Calculated properties

With r²SCAN, we obtain for BaZn2Sn2 [I4/mmm] a ρ_calc of 6.45 g/cc, a signed distance to the hull of all other phases (positive above) of 19 meV atom⁻¹, a cohesion energy of 2.73 eV atom⁻¹ and a DOS(EF) of 0.23 per eV per atom. As measured, BaZn2Sn2 (CaBe2Ge2 type, P4/nmm) has a density of 6.63 g/cm³ (measured density). Calculations on Ga2GeS [I-42d] (carriers: electrons) with HSE06 yield a HSE06 conduction-band effective mass in the light-mass direction of 0.10 m₀, a HSE06 electron effective mass along the heaviest direction of 0.11 m₀, an assured electron density-of-states effective mass (HSE06) of 0.10 m₀, an electron complexity factor (HSE06) of 0.9, an assured HSE06 conduction-band complexity factor of 0.9 and a minimum same-k energy spacing from the lowest conduction band to the next near the conduction band minimum in HSE06 of 0.63 eV. With r²SCAN, we obtain for a (11-20)-oriented Mn4Fe3Al surface [R-3m] a γ_surf of 1.97 J/m2. With r²SCAN, we obtain for Ba2ZnTeO6 [Fm-3m] (remark: no self-trapped carrier was found) an energy gain on self-trapping of an excess electron of 0.00 eV.